## the aqueous cleavage of the In-P bond of InCl2(H2O)-PH2 (a cluster model of InP) by H3PO4, 3 further explicit waters, etchant at 1 mol/L, a path on which the metal first binds the new group
B3LYP-D4/C-PCM results
remark: this method missed its lab check; the metal has fewer neighbors than in many solids, so may react far more easily than its film; the metal may hold too few waters; ωB97M-V's barriers on metals are below measured ones
Gibbs energy rise at 25 °C (between the two points that set ωB97M-V's barrier): 48.4 kJ/mol

## ordered Ga0.125Al0.875N (Cm), Zn-for-Al substitution (ZnAl), ordered alloy, Wyckoff position 2a, coordinated by 4 N at an average distance of 1.90 Å, chemical potentials referenced to the elemental phases
rev-vdW-DF2 with HSE06 band edges results
remark: not checked against measurements
formation energy with Fermi level in mid gap: 3.28 eV
most stable charge with Fermi level in mid gap: -1 e